YAu8Zn2 (C2/m)
functional: r²SCAN
formation energy: -0.36 eV per atom

SrK3Rb3I8 (R-3m)
functional: r2SCAN+rVV10
formation energy: -1.74 eV per atom

CaGaNbO5 (C2/c)
functional: r²SCAN
formation energy: -2.83 eV per atom

Ga2PbBr2Cl2 (C2/m)
functional: r2SCAN+rVV10
formation energy: -0.85 eV per atom

Ac3CeN4 (Pmn2_1)
functional: r²SCAN
formation energy: -1.37 eV per atom

Sc2MnRh9 (P4/mmm)
functional: r²SCAN
formation energy: -0.50 eV per atom

Sr3Ba2As3 (P6_3/mcm)
functional: r2SCAN+rVV10
formation energy: -1.27 eV per atom

Cs2TaF7 (C2/c)
functional: r²SCAN
formation energy: -3.45 eV per atom

PdAcSi3 (I4mm)
functional: r²SCAN
formation energy: -0.68 eV per atom

PuBeLaN3 (P-1)
functional: r²SCAN
formation energy: -1.39 eV per atom

Mo5W3 (Pmm2)
functional: r²SCAN
formation energy: 0.00 eV per atom

Sc2Sr2Si2O (I4/mmm)
functional: r²SCAN
formation energy: -1.46 eV per atom

RhScY3 (C2/m)
functional: r²SCAN
formation energy: -0.36 eV per atom

C17H14CoN2O4 (P-1)
functional: r2SCAN+rVV10
formation energy: -0.27 eV per atom

CrRh3Zn2 (Cmmm)
functional: r²SCAN
formation energy: -0.38 eV per atom

Sc2MgF8 (C2/m)
functional: r²SCAN
formation energy: -4.11 eV per atom

Sn5Ni3Y2 (Cmc2_1)
functional: r²SCAN
formation energy: -0.48 eV per atom

Ga3Au4CuY2 (P-4m2)
functional: r²SCAN
formation energy: -0.59 eV per atom

C18H22MgO14 (P-1)
functional: r2SCAN+rVV10
formation energy: -0.69 eV per atom

Zn2Ba2As2O (P6_3/mmc)
functional: r²SCAN
formation energy: -1.40 eV per atom

AuPt4Pd4 (I4/mmm)
functional: r²SCAN
formation energy: 0.00 eV per atom

MoNb2B6 (P6/mmm)
functional: r²SCAN
formation energy: -0.60 eV per atom

ZrSc2P2 (P4/mbm)
functional: r²SCAN
formation energy: -1.33 eV per atom

Au2Ca4Sr (P2_1/m)
functional: r²SCAN
formation energy: -0.51 eV per atom